Simulation summary

At the LDA on r²SCAN+rVV10 geometries level, a free-standing (100) film of 6 cation layers cut from monoclinic (P21/c) ZrO2 (with 2 × (O replaced by 2 F) on each face per 28 Å² cell) (remark: not checked against measurements) shows a surface energy per unit area (mean of both faces, relative to the crystal and free HF and H2O at 0 K) of -0.88 J m-2, a relative energy (references: monoclinic P21/c bulk, free HF and free H2O, 0 K) of -253.1 meV per cation, a reaction energy ΔEr of the pristine film with HF, releasing H2O, per O replaced by 2 F (negative if favourable) of -2.331 eV and a magnitude of the vacuum-level step across the film of 0.00 eV.

According to LDA on r²SCAN+rVV10 geometries, a free-standing (110) film of 8 cation layers cut from monoclinic (P21/c) HfO2 (at +3% biaxial strain, bare) (remark: not checked against measurements) has a surface energy per unit area (mean of both faces, relative to the equally strained crystal) of 1.62 J m-2, a total energy referenced to the zero-strain bulk monoclinic phase (space group P21/c) of 609.2 meV per cation, a bulk energy change from the unstrained monoclinic (P21/c) phase to the parent crystal at the slab's strain of 102.1 meV per cation and a magnitude of the vacuum-level step across the film of 0.00 eV.